1. NbTaSr2N2O4 (P4bm, #100): HSE12s (remark: doubtful: it includes the strain energy of another functional's geometry) energy relative to the ordered I4 structure -0.147 meV atom⁻¹